First-principles data

We ran DFT-r2SCAN on Mn substituting for Ru in NaSr3RuO6 in R-3c (1 in 4) (remark: not the ground state) and found that its cell parameter a is 9.598 Å, its c-axis lattice parameter is 11.48 Å, its average distance from the impurity site to the 6 nearest atoms is 1.946 Å and its relative change in volume per atom is -0.950 %.
When the CoGaZr2 (110) surface in P21/m, monoclinic (9.1 Å thick film) is calculated with DFT-r2SCAN, the work function is 4.55 eV.
When gallium incorporated on the silicon sublattice (Ga_Si) in FeMnSi2 in Fm-3m, cubic (on 1 of 16 sublattice sites) is calculated with DFT-r2SCAN, the density of states within about 0.4 eV of the Fermi energy is 0.759 states/eV per atom.
We ran r²SCAN+D3(BJ) on a neutral vacancy on the sulfur sublattice (v_S) (next to 2 Mo and 1 V) in Mo2S8TaV in Pmm2, orthorhombic (periodic cell with 24 atoms) and found that its average outward displacement of the defect's nearest neighbors is 0.085 Å and its maximum atomic displacement in the host lattice is 0.353 Å.
We ran DFT-r2SCAN on the CaFe2Si2 (101) surface in I4/mmm, tetragonal (7.2 Å thick film) and found that its γ_surf is 1.53 J/m2.
When gallium incorporated on the indium sublattice (Ga_In) in Fe2Hf3In3 in P31m, trigonal (on 1 of 9 sublattice sites) is calculated with TASK, the density of states within about 0.4 eV of the Fermi energy is 0.663 states/eV per atom.
We ran rMS-RPBEl on Cd substituting for Sc in orthorhombic LaScO3 in Pnma (1 in 8) (remark: doubtful: it includes the strain energy of another functional's geometry) and found that its ΔE_sub is 8.24 eV.
When boron incorporated on the tellurium sublattice (B_Te) in rock-salt GaTe (on 1 of 16 sublattice sites) is calculated with DFT-HSE06, the density of states within about 0.4 eV of the Fermi energy is 0.312 states/eV per atom.
We ran DFT-HSE06 on F6NiRh in R-3, rhombohedral and found that its largest atomic spin magnetic moment is 1.789 μB.
When Cd substituting for Ag in AuAgF5 in C2/c (1 in 4) is calculated with r²SCAN+D3(BJ), the computed widest band gap in the vicinity of the Fermi level is 1.093 eV and the computed energy gap between occupied and unoccupied states is 0.719 eV.
We ran DFT-PBEsol on a neutral vacancy on the silicon sublattice (V_Si) (site 4 of 11) in ordered Ge0.0625Si0.9375 in Pmm2, orthorhombic (32-atom cell, Si-rich growth conditions) and found that its defect formation energy is 3.18 eV.
We ran MACE-MPA-0 (machine-learned potential) on the Co5Ga4Mg (101) surface in P4/mmm, tetragonal (11.2 Å thick film) and found that its γ_surf is 2.00 J/m2.